[V(SO$_4$)(H$_2$O)$_5$]⁺(aq), octahedral, triplet, ligand bound by 1 sulfuryl O; ligand, in any protonation state: sulfate | B3LYP-D4/C-PCM with 12 explicit outer waters | mean interatomic distance from V to the ligand's sulfuryl O 1.965 Å | ⟨r(V–OH2)⟩ 2.035 Å | hydrogen-bond number N$_{HB}$ (donor: solute, acceptor: outer waters) 8 | number of hydrogen bonds accepted from outer-sphere water molecules 5